DFT results

Crystal; Symmetry; Functional; Remark; Energy relative to the composition-weighted average of Sr2SI2 and Ba2SI2 in their R-3m forms [meV per atom]
SrBaSI2; P1, triclinic; vdW-DF-cx; doubtful: it includes the strain energy of another functional's geometry; 5.762